Computed values

TmGaS3 (010) in Ama2, orthorhombic / r2SCAN+rVV10 / surface energy 0.09 J/m^2
ZrZnGa2 (100) in P4/mmm, tetragonal / DFT-r2SCAN / surface energy 1.45 J/m^2
one-dimensional long-period superstructure PdCu3 in P4/mmm, (101) surface / DFT-r2SCAN / surface energy 1.83 J/m^2
Ag8Se in I4/mmm, (110) surface / r2SCAN+rVV10 / surface energy 1.03 J/m^2
MgZn2P2 (20-21) in P-3m1, trigonal / r2SCAN+rVV10 / surface energy 0.83 J/m^2
Pb18TiSiO22 (100) in I4, tetragonal / r2SCAN+rVV10 / surface energy 0.64 J/m^2
BiCuTe2 (01-13) in P3m1, trigonal / r2SCAN+rVV10 / surface energy 0.36 J/m^2
Cu2CdSiSeS3 (001) in Cm, monoclinic / DFT-r2SCAN (remark: may be polar) / surface energy 1.00 J/m^2